Simulation summary

At the r2SCAN+rVV10 level, Pca2₁ HfO<sub>2</sub> with 18.8% Pr on cation sites, compensated by vacancies on 4.69% of O sites (stress-free, one quasi-random Hf26Pr6O61 cell) (remark: not checked against measurements; the polar phase is strongly distorted; 4f levels left out) shows a computed E<sub>g</sub> (counting any defect levels) of 4.0 eV.
At the r2SCAN level, an O atom (bonded to 4 In; 3.48 Å from the defect) at interstitial H (charge +1; as a hydroxyl; nearest metals In at 2.7 Å, In at 2.7 Å, In at 2.7 Å, In at 3.2 Å and In at 3.2 Å) in amorphous In-Ga-Zn-O (In:Ga:Zn = 10:1:1) (remark: not checked against measurements; a learned potential made the glass; the structure isn't a minimum in HSE06; without the cell's charged background, about 0.2 eV higher per unit of positive charge; with the core hole its sign may differ) shows an initial-state O 1s binding energy relative to the average for oxygen in the defect-free film of 0.23 eV and an O 1s binding energy shift in the initial-state approximation, relative to the same atom without the defect of 0.13 eV.